crystal & case & method & remark & harmonic wavenumber [cm-1] & harmonic wavenumber (³⁰Si in place of ²⁸Si at the defect's Si) [cm-1] \\
\hline
low quartz (silica) & Si self-interstitial, charge +2, C1 symmetry, local vibrational mode: the highest of 3 found about its light atoms, mostly of atoms other than the defect's Si, in a phonon gap & r²SCAN & its lab check passed, but had no case like this; further local modes may be missing & 1028 & 1026 \\